Simulation summary

- cubic CsAu in Pm-3m: LDA effective mass of electrons 0.18 m_e
- rhombohedral GeSi9 in R3m, +2% [1-100] uniaxial strain: GGA-PBEsol (remark: doubtful: the k-points may have missed a band edge, or a crossing of bands) effective mass of electrons 0.28 m_e
- trigonal ScInN2 in P3m1, 5 GPa: revPBE effective mass of electrons 0.22 m_e
- monoclinic ScSb3Se3Te3 in Cm, 1 GPa: GGA-PBE (remark: doubtful) effective mass of electrons 0.33 m_e
- 27R-SiC, (0001) biaxial strain, ε∥ = +1%, ε⊥ = 0: GGA-PBEsol effective mass of electrons 0.39 m_e [measured: unstrained SiC (alpha, wurtzite, P63mc): electron mass = 0.6 m_e (300 K)]
- Al3As2Sb in P3m1, +1% biaxial strain in the (0001) plane, other dimensions held: r²SCAN effective mass of electrons 0.21 m_e
- orthorhombic GaSBr in Pmmn: r²SCAN (remark: doubtful) effective mass of electrons 0.46 m_e
- tetragonal KSrZrNbO6 in P4/nmm, (001) biaxial strain, ε∥ = +2.25%, ε⊥ = 0: GGA-PBEsol (remark: doubtful) effective mass of electrons 0.44 m_e